rev-vdW-DF2 predicts that the reaction MoH2Cp2* → MoH2(Cp)* + (Cp)* on Mo(110) precovered with 4.6 NH per nm² (simulation cell of 1.75 nm² in the surface plane) has a d_TS(Mo-C), breaking bond of 3.01 Å, an abs(ν_imag) at the TS, rigid slab of 100 1/cm, a Bader charge on the adsorbate in the transition state (net) of -1.72 e and a ZPE correction to the forward barrier of 0.00 eV. transition-state theory on r²SCAN+rVV10 gives the reaction O-H* + Hf(NMe2)4 → O-Hf(NMe2)3* + HNMe2 (Hf(NMe2)4 = tetrakis(dimethylamido)hafnium) at a full inhibitor layer of (dimethylamino)trimethylsilane (bound by SiMe3(NMe2) + H* → SiC3H9* + C2H7N; 2.7 per nm²), less one molecule per cell, on amorphous Al2O3 with 7.2 OH per nm² (1.11 nm² cell, gas at 10 Pa) (remark: not checked against measurements; one patch of a glass that a learned potential made; the slab has a lower form; with estimated vibrations) a log10(r_net / s⁻¹) per site at 150 °C, competing reactions neglected of 2.0, a log10(r_net / s⁻¹) per site at 250 °C, competing reactions neglected of 0.3 and a log10(r_net / s⁻¹) per site at 350 °C, competing reactions neglected of -0.8. rev-vdW-DF2//r²SCAN+rVV10 gives the reaction [C4H7O]* + Hf(MeCp)2Me(OMe) → Me* + [C4H7O]Hf(MeCp)2(OMe)* (Hf(MeCp)2Me(OMe) = methoxo(methyl)bis(methylcyclopentadienyl)hafnium) at a full inhibitor layer of butanal (bound by butanal → C4H7O* + ½ H2; 3.8 per nm²) on clean Ru(0001) (lateral cell area: 1.57 nm²) (remark: not checked against measurements; an unconfirmed saddle) an E_TS − E(separated reactants) of 0.89 eV and an activation barrier relative to the adsorbed state of 1.60 eV. HSE06+rVV10 on r²SCAN+rVV10 geometries gives one Pd atom on free-standing pristine monolayer WSe2 in the 1H phase, under 6% biaxial tension (adsorption site, 81-atom periodic sheet) a HOMO energy relative to the vacuum level on the atom's side of -5.40 eV and a LUMO energy referenced to vacuum at the atom-bearing face of -4.38 eV.